Q: What does DFT-r2SCAN give for VMoNi6 in Pmm2?
A: The mean imaginary part of the interband dielectric function from 800 to 2500 nm is 46.

Task: estimate the DFT-r2SCAN result for YPd6As4 in P-6m2, hexagonal.
Answer: As 4p orbital occupancy per atom 3.6 and EF-referenced center of mass of the occupied As 4p partial DOS -4.46 eV

Task: estimate the DFT-r2SCAN result for Ta3VRu4 in Pmmm, orthorhombic.
Answer: maximum local spin magnetic moment μ_spin within a sphere 1.75 μB

Task: estimate the r2SCAN+rVV10 result for NaScGeTe3 in P21/m, monoclinic.
Answer: volume 29.6 Å³/atom

Q: What does DFT-r2SCAN give for Pd8Ga2Al in Immm?
A: The mean atoms-in-molecules (AIM) basin volume for Pd is 16.8 Å³, the mean atoms-in-molecules (AIM) basin volume for Ga is 11.3 Å³ and the mean atoms-in-molecules (AIM) basin volume for Al is 6.8 Å³.

Q: What does r2SCAN+rVV10 give for NaLiHgBr4 in Imma, orthorhombic?
A: The mean atoms-in-molecules (AIM) basin volume for Na is 9.0 Å³, the mean atoms-in-molecules (AIM) basin volume for Li is 4.0 Å³, the mean atoms-in-molecules (AIM) basin volume for Hg is 26.6 Å³ and the mean atoms-in-molecules (AIM) basin volume for Br is 38.5 Å³.

Q: What does DFT-r2SCAN give for ScCoRu in Imma, orthorhombic?
A: The elastic constant C11 is 219 GPa, the elastic constant C12 is 94.2 GPa, the elastic constant C13 is 122 GPa, the elastic constant C22 is 258 GPa, the elastic constant C23 is 156 GPa and the elastic constant C33 is 216 GPa.

Q: What does DFT-r2SCAN give for Zr7Co3 in P63mc?
A: The abs. cross section per particle volume (small sphere in water, 400–700 nm) is 13 μm²/μm³ and the abs. cross section per particle volume (small sphere in water, 700–1350 nm) is 4.3 μm²/μm³.